Simulation summary

When gas-phase negative ion formation via e⁻ + ReOF$_3$ → ReOF$_2$ + F⁻ is calculated with B2GP-PLYP-D3(BJ)//ωB97X-D3(BJ) (remark: not checked against measurements), the E$_{th}$ (thermochemical, 0 K) is 0.68 eV. We ran CCSD(T)//ωB97X-D3(BJ) on the gas-phase DEA reaction CoOBr + e⁻ → CoO⁻ + Br (remark: not checked against measurements; a ground state's spin is unsure) and found that its E$_{th}$ (thermochemical, 0 K) is 1.88 eV. When the gas-phase dissociative ionization e⁻ + InMe2I → InMeI + CH3⁺ + 2 e⁻ is calculated with ωB97M-V//ωB97X-D3(BJ) (remark: not checked against measurements), the E$_{th}$ (thermochemical, 0 K) is 12.40 eV. We ran B2GP-PLYP-D3(BJ)//ωB97X-D3(BJ) on the gas-phase dissociative ionization e⁻ + Mg(NH2)(OiPr) → Mg(NH2) + OiPr⁺ (rearranged) + 2 e⁻ (remark: not checked against measurements) and found that its E$_{th}$ (thermochemical, 0 K) is 9.78 eV. When the gas-phase electron-impact dissociative ionization e + AlH$_2$(SiH$_3$) → AlH$_2$⁺ + SiH$_3$ + 2e is calculated with ωB97M-V//ωB97X-D3(BJ) (remark: not checked against measurements), the E$_{th}$ (thermochemical, 0 K) is 9.98 eV. We ran ωB97M-V//ωB97X-D3(BJ) on the gas-phase dissociative ionization e⁻ + 2-C4F6 → CF3CC⁺ (rearranged) + CF3 + 2 e⁻ (parent molecule: hexafluoro-2-butyne) and found that its E$_{th}$ (thermochemical, 0 K) is 15.27 eV. We ran ωB97M-V//ωB97X-D3(BJ) on the gas-phase ion-pair formation e⁻ + MgMe(OH) → Mg(OH)⁺ + CH3⁻ + e⁻ (remark: not checked against measurements) and found that its E$_{th}$ (thermochemical, 0 K) is 10.12 eV. When the gas-phase dissociative electron attachment e⁻ + AlMe(OSiMe3) → AlMe + OSiMe3⁻ is calculated with PBE0-D3(BJ)//ωB97X-D3(BJ) (remark: not checked against measurements), the E$_{th}$ (thermochemical, 0 K) is 1.46 eV. We ran r²SCAN-D4//ωB97X-D3(BJ) on the gas-phase reaction e + MnBr(CO)$_3$ → CO⁺ + MnBr(CO)$_2$ + 2e (remark: not checked against measurements) and found that its E$_{th}$ (thermochemical, 0 K) is 15.49 eV. We ran r²SCAN-D4//ωB97X-D3(BJ) on the gas-phase dissociative electron attachment e⁻ + TaCl4(OMe) → TaCl3(OMe) + Cl⁻ (remark: not checked against measurements) and found that its E$_{th}$ (thermochemical, 0 K) is 0.46 eV. When gas-phase negative ion formation via e⁻ + (CF$_3$)$_2$CHOH → CF$_3$CH(CF$_2$)OH + F⁻ (parent molecule: hexafluoroisopropanol) is calculated with CCSD(T)//ωB97X-D3(BJ) (remark: not checked against measurements), the E$_{th}$ (thermochemical, 0 K) is 2.00 eV. When the gas-phase dissociative ionization e⁻ + GeCl2(NMe3) → GeCl2⁺ + NMe3 + 2 e⁻ is calculated with PBE0-D3(BJ)//ωB97X-D3(BJ) (remark: not checked against measurements), the E$_{th}$ (thermochemical, 0 K) is 11.19 eV. When the gas-phase dissociative ionization e⁻ + AcOMe → CH3CO⁺ + OCH3 + 2 e⁻ (parent molecule: methyl acetate) is calculated with B2GP-PLYP-D3(BJ)//ωB97X-D3(BJ) (remark: this method's mean absolute error is over its lab check's limit), the E$_{th}$ (thermochemical, 0 K) is 11.11 eV. When electron attachment to an isolated TiF$_2$(NH$_2$) molecule with dissociation into neutral TiF$_2$ and the NH$_2$⁻ anion is calculated with PBE0-D3(BJ)//ωB97X-D3(BJ) (remark: not checked against measurements), the E$_{th}$ (thermochemical, 0 K) is 3.48 eV. When the dissociation of gas-phase NI$_2$ on electron capture into neutral I and a loose fragment complex of overall formula NI⁻ is calculated with CCSD(T)//ωB97X-D3(BJ) (remark: not checked against measurements), the E$_{th}$ (thermochemical, 0 K) is -0.22 eV. We ran PBE0-D3(BJ)//ωB97X-D3(BJ) on the SnF(NH$_2$)$_2$⁺ + F + 2e⁻ channel in electron ionization of gaseous SnF$_2$(NH$_2$)$_2$ (remark: not checked against measurements) and found that its E$_{th}$ (thermochemical, 0 K) is 12.29 eV.